| Crystal | Functional | Remark | Activation barrier relative to the adsorbed reactant [eV] |
|---|---|---|---|
| CH3C(CH2)(CH3)NH2(ads) → CH3C(CH)(CH3)NH2(ads) + H(ads) on the Rh(111) surface | optB88-vdW//rev-vdW-DF2 | the same calculation in rev-vdW-DF2 missed its lab check | 0.44 |